Computed values

AlGaS3 (Cmc2_1) was studied in HSE06+D3, where its mean atomic volume equals 20 Å3/atom.
Nb7Si (I4/mmm) was studied in TASK, where its R(589 nm) equals 65.99 %, its refractive index at 589 nm equals 2.614, its 589 nm extinction coefficient equals 4.205, its refractive index at 193 nm equals 1.347 and its 193 nm extinction coefficient equals 2.988.
CCoSc (P4_2/mmc) (spins alternating (001) planes) was studied in r2SCAN-L (remark: doubtful), where its net spin moment equals 0.0 μB per atom.
Within PET-OMAD-S+D3(BJ) (machine-learned potential), BiKSSe (R3m) (R3m order with 33% unlike pairs) is found to have a mean atomic volume of 27 Å3/atom.